Calculated properties

At the DFT-HSE06 level, F on O's site next to Mg on Al's site in α-Al2O3 in R-3c (in its lowest form at each charge) (remark: the pair may not be bound; a charge isn't stable at this strain; not checked against measurements) shows an E_form(ε_biax = +2%) − E_form(ε_biax = 0), (001) plane, q = -2, E_F = E_V of -1102 meV.
According to DFT-HSE06, Li_Zn–F_O in monoclinic IGZO (InGaZnO4) in P2/m, No. 10 (cation-ordered structure, lowest-energy configuration for each charge state) (remark: the supercell may bias an open shell's anisotropy; a charge isn't stable at this strain; not checked against measurements) has an E_form(ε_biax = +2%) − E_form(ε_biax = 0), (001) plane, q = +2, E_F = E_V of 122 meV.